Simulation summary

formula  space group  case  functional  remark  density of states within about 0.2 eV of the Fermi level [states/eV per atom]
Nb<sub>3</sub>AsP<sub>2</sub>  Imm2, No. 44  (010) slab, d<sub>slab</sub> = 5.1 Å  AM05  -  0.927
intermetallic TiW<sub>2</sub>  Fmmm, No. 69  (001) slab, d<sub>slab</sub> = 13.3 Å  DFT-LDA  -  1.018
intermetallic Mn<sub>3</sub>Ir  P6<sub>3</sub>/mmc, No. 194  (0001) slab, d<sub>slab</sub> = 4.0 Å  DFT (PBE)  doubtful  1.144
SnPb<sub>2</sub>CGe<sub>2</sub>  I-4m2, No. 119  (100) slab, d<sub>slab</sub> = 6.2 Å  DFT (PBE)  -  0.418